First-principles data

Formula & Space group & System & Functional & Remark & Result \\
\hline
amorphous multicomponent oxide with In, Ga and Zn cations in a mole ratio of 3:1:2 & - & Zn atom (bonded to 4 O; 2.35 Å from the defect) at interstitial H (charge +1; as a hydroxyl; nearest metals Zn at 2.3 Å, Zn at 2.3 Å, Zn at 2.5 Å, In at 2.6 Å and In at 2.7 Å) & HSE06 on r²SCAN geometries & such values missed their lab check; a learned potential made the glass; the sign means little, as η is near 1 & ⁶⁷Zn quadrupolar coupling constant C_Q -24.3 MHz \\
La4Sb3 & I-43d & r2SCAN structure & r²SCAN + Boltzmann transport with a constant mean free path & not checked against measurements; without dispersion, so weakly bound layers or chains may lie too far apart & Δρ⊥/ρ0 (orbital, averaged over three axes, Bλ = 100 T·nm) 2.4 %; Δρ⊥/ρ0 (orbital, averaged over three axes, Bλ = 1000 T·nm) 62 %; orbital Δρ/ρ (B ∥ I, three-axis average, Bℓ = 100 T nm) 1.3 %; orbital Δρ/ρ (B ∥ I, three-axis average, Bℓ = 1000 T nm) 12 % \\
P on Te's site in free-standing monolayer GaTe & - & - & rev-vdW-DF2 & not checked against measurements & formation energy when neutral (from black P and solid Te) 1.05 eV \\
a-InGaZnO4 (cooling rate 3 K/ps) & - & random atom, defect-free & HSE06 ΔSCF on r²SCAN geometries & not checked against measurements; a learned potential made the glass & mean Ga 2p binding energy of 14 sites minus that of all Ga atoms in the defect-free film -0.10 eV; Ga 2p core-level binding energy shift relative to the Ga average in the defect-free film (minimum over 14 sites) -0.57 eV; Ga 2p chemical shift with respect to the average Ga 2p binding energy in the defect-free film, highest of 14 sites 0.40 eV; intersite spread in the chemical shift of the Ga 2p photoelectron binding energy (1σ, 14 sites) 0.27 eV; site-averaged Ga 2p CLS in 4-fold oxygen coordination (11 sites, site BE minus mean Ga BE in the defect-free film) -0.15 eV; site-averaged Ga 2p CLS in 5-fold oxygen coordination (3 sites, site BE minus mean Ga BE in the defect-free film) 0.10 eV \\
C vacancy near the interface of SiO2 on 4H-SiC(11-20) & - & 6.8 Å into the 4H-SiC from interface 2, at a site bonded to 4 Si & HSE06 & one site in one model; this method missed its lab check & Fermi contact coupling of 29Si at the atom carrying the most spin, charge state -1 -344.1 MHz \\
first transition state in the aqueous cleavage of the Ge-H bond of Ge(OH)3-H by F⁻ & - & 3 further explicit waters, etchant at 1 mol/L, associative path; at this point: Ge-F forms & B3LYP-D4/C-PCM & - & d(Ge–H) for the bond to the leaving group 1.521 angstrom; magnitude of the imaginary vibrational frequency 90 cm^-1; interatomic distance r(Ge-F) for the developing bond 2.503 angstrom; ∠(incoming group···central atom–leaving group) 77 ° \\
2×1-reconstructed Si0.5Ge0.5(100) surface, one H per dimer atom, after 3.3 H per square nanometre are replaced by Cl & - & reaction H(surface) + 1/2 Cl2(g) → Cl(surface) + 1/2 H2(g), 1.23 nm² cell & HSE06//r²SCAN+rVV10 & r2SCAN+rVV10 missed its lab check on metals; one random arrangement of the alloy & avg. reaction energy, zero to current coverage -1.64 eV \\
CH2OH adsorbed on Si-terminated IrSi(011) (axes b < a < c) & - & - & rev-vdW-DF2 & - & shortest adsorbate-to-substrate C–Ir bond distance 2.10 angstrom; shortest adsorbate-to-substrate O–Si bond distance 1.86 angstrom; largest C-H bond length inside the adsorbate 1.10 angstrom; C–O bond length in the adsorbate 1.56 angstrom; O–H bond length in the adsorbate 0.98 angstrom \\